First-principles data

Q: What does r²SCAN give for Ba3Y2WO9 (space group P-3m1)?
A: The volume is 15.5 Å3/atom.

Q: What does r2SCAN+U and HSE06 give for MgSc2MoO6 (space group P1) (remark: signs depend on the cell's orientation)?
A: The piezoelectric coefficient d31 is -0.8 pC/N, the piezoelectric coefficient d32 is 1.0 pC/N, the piezoelectric coefficient d33 is -2.5 pC/N, the piezoelectric coefficient d34 is 1.6 pC/N, the piezoelectric coefficient d35 is 2.3 pC/N and the piezoelectric coefficient d36 is -0.8 pC/N.